DFT-HSE06 gives the K_{Ga} defect in gallium nitride (charge +1, spin 3/2, about Cs symmetry, nucleus: Ga with 4 N at 1.93 to 1.95 Å, 1.95 Å from the atom with the most spin) (remark: a state with opposed spins is lower; the ground state is unsure; the isotropic part lacks core polarization) a gallium-69 hyperfine parameter along the principal axis of weakest coupling of -29.1 MHz, a gallium-69 hyperfine parameter along the principal axis of second-strongest coupling of -29.6 MHz and a largest-magnitude principal value of the ⁶⁹Ga hyperfine tensor of -30.4 MHz.